{"formula": "Fe1 S4 Ta1", "sg": "Cmmm", "case": "+1% biaxial strain in (001), no Poisson relaxation", "xc": "PBE", "mean nearest-neighbor separation [Å]": 2.331, "distance from sulfur to the closest atom in its first coordination shell [Å]": 2.252, "longest S–neighbour distance in the first coordination sphere [Å]": 2.505}
{"formula": "Al4 In1 Sb5", "sg": "Cm", "case": "in the unit cell of InGa4Sb5", "xc": "r2SCAN", "mean nearest-neighbor separation [Å]": 2.674, "mean distance between the aluminum site and the 4 closest atoms [Å]": 2.668}
{"formula": "Zn2SnSiO6", "sg": "R3", "case": "+2.25% shear strain between [0001] and [1-100]", "xc": "PBE", "mean nearest-neighbor separation [Å]": 1.882, "distance from zinc to the closest atom in its first coordination shell [Å]": 1.987, "longest Zn–neighbour distance in the first coordination sphere [Å]": 2.018}
{"formula": "Bi2 Rb3", "sg": "C2/c", "case": "in the unit cell of Cs3Bi2", "xc": "PBEsol", "mean nearest-neighbor separation [Å]": 3.521, "mean distance between the rubidium site and the 10 closest atoms [Å]": 4.089}